Relaxed structures from a DFT study of SiIOCH(CH2N(CH3)2)(CH3) adsorbed on Ni/Si-terminated NiSi(010) (axes b < a < c)

They can include metastable forms and reference structures, such as a clean host or a free molecule. Learned potentials proposed many of the starting structures, and made any amorphous part.

A slab (C5H12INNi40OSi41), relaxed in rev-vdW-DF2 with the first 32 atoms held:
101
Lattice="11.2008 0 0 -5.6004 10.3126 0 0 0 25" pbc="T T F"
Ni 1.742 0.04 6
Ni 7.342 0.04 6
Si -0.473 0.931 6
Si 5.128 0.931 6
Ni 1.058 2.618 6
Ni 6.659 2.618 6
Si 3.273 3.509 6
Si 8.873 3.509 6
Ni 1.742 5.196 6
Ni 7.343 5.196 6
Si -0.473 6.087 6
Si 5.128 6.087 6
Ni 1.058 7.774 6
Ni 6.659 7.774 6
Si -2.328 8.666 6
Si 3.273 8.666 6
Si 2.328 1.647 7.682
Si 7.928 1.647 7.682
Ni -1.058 2.538 7.682
Ni 4.542 2.538 7.682
Si 0.473 4.225 7.682
Si 6.073 4.225 7.682
Ni -1.742 5.117 7.682
Ni 3.858 5.117 7.682
Si -3.273 6.803 7.682
Si 2.328 6.803 7.682
Ni -1.058 7.695 7.682
Ni 4.542 7.695 7.682
Si 0.473 9.382 7.682
Si 6.073 9.382 7.682
Ni -1.742 10.273 7.682
Ni 3.858 10.273 7.682
Ni 1.78 0.04 9.338
Si -0.396 0.943 9.285
Ni 6.63 2.63 9.342
Si 8.861 3.564 9.327
Si 5.172 6.083 9.32
Si 3.214 8.663 9.295
Ni 7.308 0.054 9.355
Si 5.103 0.939 9.359
Ni 1.08 2.638 9.361
Si 3.276 3.47 9.373
Ni 1.741 5.197 9.38
Ni 7.351 5.216 9.376
Si -0.509 6.104 9.396
Ni 1.024 7.784 9.371
Ni 6.699 7.794 9.394
Si -2.297 8.653 9.382
Ni 3.877 10.296 10.836
Ni -1.068 2.564 10.906
Ni 4.561 7.711 10.89
Si 7.958 1.669 10.951
Si 0.452 4.235 11.023
Si 6.016 4.172 11.021
Ni 3.874 5.094 10.961
Si 2.419 6.839 10.972
Si 6.051 9.461 11.032
Si 2.281 1.557 11.097
Ni 4.489 2.472 11.127
Si -3.269 6.784 11.096
Si 0.44 9.394 11.063
Ni -1.741 10.257 11.056
Ni -1.688 5.142 11.182
Ni -1.094 7.697 11.151
Ni 7.491 0.073 12.468
Ni 6.687 2.61 12.545
Ni 0.975 2.657 12.534
Ni 7.291 5.164 12.536
Ni 1.798 5.273 12.473
Ni 1.2 7.844 12.526
Ni 6.529 7.815 12.51
Si 10.534 0.978 12.643
Si 8.789 3.412 12.609
Si 3.134 3.502 12.64
Si 5.154 6.03 12.633
Si 3.382 8.667 12.624
Si -2.575 8.7 12.662
Ni 1.491 0.133 12.766
Si 5.312 0.846 12.751
Si -0.279 6.139 12.773
Si -1.374 9.759 14.332
H 0.887 8.33 14.374
H -2.744 5.597 14.74
H -1.172 3.88 14.781
H 0.583 4.215 14.907
N -0.661 5.944 14.889
H -2.304 7.3 15.053
C -0.414 4.518 15.258
C -2.06 6.262 15.29
I 2.243 0.696 15.355
C 0.542 8.216 15.438
H 1.309 6.25 15.537
O -0.641 9.001 15.635
C 0.334 6.733 15.706
H 2.597 8.215 16.136
H 1.825 9.818 16.073
C 1.658 8.759 16.316
H -0.484 4.409 16.353
H -2.176 6.093 16.373
H 0.053 6.588 16.766
H 1.386 8.679 17.38

A slab (C5H12INNi40OSi41), relaxed in rev-vdW-DF2 with the first 32 atoms held:
101
Lattice="11.2008 0 0 -5.6004 10.3126 0 0 0 25" pbc="T T F"
Ni 1.742 0.04 6
Ni 7.342 0.04 6
Si -0.473 0.931 6
Si 5.128 0.931 6
Ni 1.058 2.618 6
Ni 6.659 2.618 6
Si 3.273 3.509 6
Si 8.873 3.509 6
Ni 1.742 5.196 6
Ni 7.343 5.196 6
Si -0.473 6.087 6
Si 5.128 6.087 6
Ni 1.058 7.774 6
Ni 6.659 7.774 6
Si -2.328 8.666 6
Si 3.273 8.666 6
Si 2.328 1.647 7.682
Si 7.928 1.647 7.682
Ni -1.058 2.538 7.682
Ni 4.542 2.538 7.682
Si 0.473 4.225 7.682
Si 6.073 4.225 7.682
Ni -1.742 5.117 7.682
Ni 3.858 5.117 7.682
Si -3.273 6.803 7.682
Si 2.328 6.803 7.682
Ni -1.058 7.695 7.682
Ni 4.542 7.695 7.682
Si 0.473 9.382 7.682
Si 6.073 9.382 7.682
Ni -1.742 10.273 7.682
Ni 3.858 10.273 7.682
Ni 1.715 0.055 9.349
Si 5.141 0.98 9.338
Si 8.825 3.48 9.321
Ni 1.78 5.196 9.335
Si -0.392 6.1 9.279
Si -2.382 8.689 9.289
Ni 7.374 0.056 9.38
Si 10.708 0.894 9.377
Ni 1.062 2.613 9.367
Ni 6.651 2.641 9.365
Si 3.289 3.499 9.365
Ni 7.318 5.199 9.368
Si 5.114 6.102 9.37
Ni 1.105 7.802 9.377
Ni 6.617 7.792 9.362
Si 3.329 8.673 9.416
Ni -1.721 5.12 10.834
Si -3.21 6.841 10.948
Ni -1.076 7.711 10.871
Ni -1.746 10.289 10.931
Si 2.333 1.649 11.041
Ni -1.066 2.51 10.968
Si 0.415 4.239 10.963
Ni 3.891 5.102 11.031
Si 2.359 6.763 11.048
Si 0.407 9.413 10.956
Si 7.934 1.664 11.09
Ni 4.512 2.562 11.105
Si 6.105 4.182 11.114
Si 6.077 9.353 11.073
Ni 4.512 7.678 11.229
Ni 3.884 10.245 11.177
Ni 0.939 7.8 12.442
Ni 7.26 0.044 12.515
Ni 1.019 2.704 12.521
Ni 1.588 5.251 12.537
Ni 7.546 5.266 12.479
Ni 1.822 0.044 12.564
Si 5.164 0.894 12.63
Si 8.926 3.497 12.644
Si -0.593 6.087 12.609
Ni 6.811 7.806 12.561
Si -0.306 0.931 12.665
Ni 6.728 2.648 12.74
Si 3.119 3.539 12.722
Si 5.386 6.039 12.671
Si -2.247 8.621 12.68
Si 3.065 8.609 12.783
H 2.209 6.09 14.243
Si 4.424 4.656 14.33
H 5.492 9.073 14.781
H 9.382 0.37 14.934
N 3.438 8.582 14.914
H 2.055 10.206 14.971
H 5.162 7.338 15.076
C 2.464 6.172 15.335
C 4.852 8.358 15.317
C 3.063 9.962 15.346
I 6.189 3.209 15.474
H 1.489 8.045 15.464
O 3.7 5.495 15.593
C 2.504 7.662 15.658
H 1.311 4.44 15.879
H 0.375 5.953 15.896
C 1.352 5.508 16.134
H 4.95 8.515 16.405
H 3.073 10.014 16.448
H 2.724 7.79 16.735
H 1.547 5.607 17.213

A slab (C5H12INNi40OSi41), relaxed in rev-vdW-DF2 with the first 32 atoms held:
101
Lattice="11.2008 0 0 -5.6004 10.3126 0 0 0 25" pbc="T T F"
Ni 1.742 0.04 6
Ni 7.342 0.04 6
Si -0.473 0.931 6
Si 5.128 0.931 6
Ni 1.058 2.618 6
Ni 6.659 2.618 6
Si 3.273 3.509 6
Si 8.873 3.509 6
Ni 1.742 5.196 6
Ni 7.343 5.196 6
Si -0.473 6.087 6
Si 5.128 6.087 6
Ni 1.058 7.774 6
Ni 6.659 7.774 6
Si -2.328 8.666 6
Si 3.273 8.666 6
Si 2.328 1.647 7.682
Si 7.928 1.647 7.682
Ni -1.058 2.538 7.682
Ni 4.542 2.538 7.682
Si 0.473 4.225 7.682
Si 6.073 4.225 7.682
Ni -1.742 5.117 7.682
Ni 3.858 5.117 7.682
Si -3.273 6.803 7.682
Si 2.328 6.803 7.682
Ni -1.058 7.695 7.682
Ni 4.542 7.695 7.682
Si 0.473 9.382 7.682
Si 6.073 9.382 7.682
Ni -1.742 10.273 7.682
Ni 3.858 10.273 7.682
Ni 1.749 0.046 9.343
Ni 7.349 0.061 9.338
Si 5.149 0.929 9.333
Si 3.23 3.523 9.32
Si 5.176 6.089 9.309
Si 3.246 8.691 9.311
Si -0.503 0.965 9.376
Ni 1.028 2.636 9.367
Ni 6.68 2.629 9.405
Si 8.898 3.516 9.396
Ni 1.707 5.208 9.392
Ni 7.377 5.206 9.373
Si -0.509 6.075 9.386
Ni 1.032 7.77 9.354
Ni 6.695 7.791 9.371
Si -2.317 8.655 9.357
Ni 4.516 2.542 10.944
Ni 4.562 7.71 10.901
Si 2.369 1.64 10.986
Si 6.009 4.266 10.987
Ni 3.877 5.137 10.957
Si 2.388 6.857 10.989
Si 0.454 9.368 10.969
Si 6.053 9.4 10.995
Ni -1.722 10.244 11.003
Ni 3.849 10.261 11.048
Si 7.903 1.58 11.113
Si 0.438 4.215 11.075
Si -3.227 6.816 11.08
Ni -1.068 7.662 11.094
Ni -1.133 2.562 11.174
Ni -1.714 5.122 11.162
Ni 1.741 0.094 12.512
Ni 1.115 2.638 12.536
Ni 6.547 2.658 12.488
Ni 1.832 5.246 12.479
Ni 7.202 5.278 12.543
Ni 6.652 7.848 12.544
Si -0.348 0.898 12.614
Si 3.244 3.478 12.645
Ni 1.132 7.832 12.619
Ni 1.65 10.267 12.641
Si 5.103 0.958 12.681
Si 8.638 3.537 12.746
Si 5.079 6.171 12.677
Si 3.311 8.584 12.673
Si -0.275 6.081 12.776
Si -2.387 8.735 12.789
Si -0.262 9.133 13.875
O -1.046 5.855 14.247
H -0.125 3.248 14.615
H 9.541 1.274 14.836
H 7.774 1.579 14.803
N 8.978 3.33 14.831
H 1.543 5.008 15.041
H 7.993 5.199 15.136
C 8.733 1.913 15.224
H 6.943 3.752 15.219
C -0.852 3.705 15.315
C -0.595 5.203 15.435
C 7.926 4.16 15.487
C 0.866 5.45 15.791
H 1.068 6.527 15.853
H -1.22 5.624 16.242
H 8.702 1.838 16.323
H -0.702 3.241 16.306
I -0.09 9.364 16.401
H 8.057 4.116 16.581
H 1.093 4.999 16.77

A slab (C5H12INNi40OSi41), relaxed in rev-vdW-DF2 with the first 32 atoms held:
101
Lattice="11.2008 0 0 -5.6004 10.3126 0 0 0 25" pbc="T T F"
Ni 1.742 0.04 6
Ni 7.342 0.04 6
Si -0.473 0.931 6
Si 5.128 0.931 6
Ni 1.058 2.618 6
Ni 6.659 2.618 6
Si 3.273 3.509 6
Si 8.873 3.509 6
Ni 1.742 5.196 6
Ni 7.343 5.196 6
Si -0.473 6.087 6
Si 5.128 6.087 6
Ni 1.058 7.774 6
Ni 6.659 7.774 6
Si -2.328 8.666 6
Si 3.273 8.666 6
Si 2.328 1.647 7.682
Si 7.928 1.647 7.682
Ni -1.058 2.538 7.682
Ni 4.542 2.538 7.682
Si 0.473 4.225 7.682
Si 6.073 4.225 7.682
Ni -1.742 5.117 7.682
Ni 3.858 5.117 7.682
Si -3.273 6.803 7.682
Si 2.328 6.803 7.682
Ni -1.058 7.695 7.682
Ni 4.542 7.695 7.682
Si 0.473 9.382 7.682
Si 6.073 9.382 7.682
Ni -1.742 10.273 7.682
Ni 3.858 10.273 7.682
Ni 1.764 0.073 9.325
Si -0.44 0.953 9.326
Si 5.131 0.966 9.347
Si 8.836 3.485 9.331
Si -0.431 6.07 9.307
Ni 6.624 7.78 9.328
Si -2.379 8.675 9.295
Ni 7.351 0.049 9.397
Ni 6.656 2.632 9.367
Ni 1.081 2.658 9.407
Si 3.298 3.55 9.378
Ni 1.761 5.22 9.37
Ni 7.315 5.191 9.372
Si 5.122 6.077 9.361
Ni 1.067 7.755 9.36
Si 3.263 8.643 9.372
Ni -1.771 5.132 10.895
Ni -1.159 7.656 10.898
Si 0.389 9.293 10.922
Si 2.345 1.616 11.049
Ni -1.066 2.544 10.998
Si -3.336 6.837 11.025
Si 6.09 9.389 10.965
Ni -1.715 10.266 10.998
Ni 3.91 10.261 10.962
Si 7.954 1.678 11.107
Ni 4.541 2.569 11.093
Si 0.438 4.312 11.076
Ni 3.902 5.157 11.102
Ni 4.517 7.682 11.057
Si 6.191 4.101 11.163
Si 2.316 6.829 11.161
Ni 1.797 10.16 12.373
Ni 1.788 0.042 12.546
Si 5.376 0.881 12.49
Ni 0.989 2.642 12.53
Si 3.015 3.575 12.517
Ni 7.477 5.254 12.602
Si 5.334 6.025 12.643
Ni 0.793 7.782 12.566
Ni 6.565 7.89 12.642
Si -0.363 0.871 12.715
Si 8.961 3.531 12.678
Si -0.707 6.063 12.722
Si -2.378 8.578 12.662
Ni 1.549 5.312 12.783
Ni 6.832 2.602 12.912
Si 4.322 9.014 13.016
Si 2.233 8.594 14.091
H 8.377 0.894 14.67
H 4.964 4.088 14.847
H 4.36 2.399 14.9
N 6.461 2.617 15.1
I 2.533 6.184 15.171
H 5.784 0.642 15.284
C 5.084 3.107 15.328
H 7.209 4.578 15.339
O 2.02 9.438 15.516
C 7.9 0.544 15.61
H 8.424 3.303 15.562
C 6.555 1.275 15.749
C 7.381 3.576 15.757
H 4.881 3.216 16.411
H 9.789 0.167 16.576
C 8.86 0.719 16.776
H 6.295 1.383 16.822
H 7.197 3.597 16.848
H 9.115 1.774 16.942
H 8.406 0.317 17.694

A slab (C5H12INNi40OSi41), relaxed in rev-vdW-DF2 with the first 32 atoms held:
101
Lattice="11.2008 0 0 -5.6004 10.3126 0 0 0 25" pbc="T T F"
Ni 1.742 0.04 6
Ni 7.342 0.04 6
Si -0.473 0.931 6
Si 5.128 0.931 6
Ni 1.058 2.618 6
Ni 6.659 2.618 6
Si 3.273 3.509 6
Si 8.873 3.509 6
Ni 1.742 5.196 6
Ni 7.343 5.196 6
Si -0.473 6.087 6
Si 5.128 6.087 6
Ni 1.058 7.774 6
Ni 6.659 7.774 6
Si -2.328 8.666 6
Si 3.273 8.666 6
Si 2.328 1.647 7.682
Si 7.928 1.647 7.682
Ni -1.058 2.538 7.682
Ni 4.542 2.538 7.682
Si 0.473 4.225 7.682
Si 6.073 4.225 7.682
Ni -1.742 5.117 7.682
Ni 3.858 5.117 7.682
Si -3.273 6.803 7.682
Si 2.328 6.803 7.682
Ni -1.058 7.695 7.682
Ni 4.542 7.695 7.682
Si 0.473 9.382 7.682
Si 6.073 9.382 7.682
Ni -1.742 10.273 7.682
Ni 3.858 10.273 7.682
Si -0.47 0.942 9.342
Ni 1.058 2.644 9.345
Ni 6.641 2.61 9.316
Si 3.259 3.526 9.335
Si 8.853 3.502 9.326
Si 5.135 6.078 9.349
Si 3.248 8.665 9.342
Ni 7.331 0.047 9.366
Ni 1.749 0.051 9.373
Si 5.102 0.916 9.367
Ni 1.759 5.218 9.351
Ni 7.345 5.194 9.356
Si -0.443 6.122 9.355
Ni 1.062 7.798 9.418
Ni 6.667 7.785 9.366
Si -2.303 8.695 9.384
Si 2.326 1.664 11.02
Si 7.934 1.68 11.012
Ni 4.516 2.525 10.993
Ni -1.065 2.553 10.98
Si 6.069 4.16 10.999
Ni -1.689 5.097 10.964
Si -3.206 6.78 10.985
Ni 4.507 7.664 10.976
Si 5.965 9.404 10.975
Ni 3.836 10.287 11.024
Si 0.524 4.235 11.07
Ni 3.874 5.079 11.054
Si 2.368 6.757 11.095
Ni -1.094 7.738 11.139
Si 0.445 9.438 11.061
Ni -1.727 10.297 11.151
Ni 6.634 7.8 12.385
Ni 1.618 0.106 12.486
Ni 7.414 5.181 12.46
Ni 1.06 7.839 12.503
Ni 7.332 0.142 12.587
Ni 1.032 2.625 12.579
Ni 6.721 2.683 12.603
Si 5.297 5.963 12.611
Si -0.385 6.055 12.601
Si -0.516 0.948 12.712
Si 5.208 1.016 12.738
Si 3.185 3.434 12.676
Si 8.892 3.465 12.705
Si -2.533 8.7 12.721
Si 3.193 8.725 12.709
Ni 1.741 5.225 12.757
Si 4.469 7.412 14.211
H -3.295 6.679 14.483
N -2.394 8.581 14.843
H -0.386 9.276 14.854
H 3.27 0.377 14.985
H -0.563 7.504 14.989
H -3.983 9.991 15.017
O 5.62 8.102 15.207
C -3.174 7.37 15.338
C -0.981 8.468 15.305
I 2.481 6.048 15.415
C -2.947 9.862 15.362
H 6.196 5.428 15.809
C 6.664 7.544 16.036
H -2.529 6.867 16.075
H -0.942 8.546 16.404
H -2.914 9.864 16.464
C 6.263 6.186 16.606
H -4.435 8.262 16.867
H 5.286 6.26 17.1
H 7.001 5.844 17.346
